First-principles data

## triclinic C₁₄H₁₆O₃S (P-1)
r2SCAN+rVV10 results
ΔE(VB1–VB2): 0.00 eV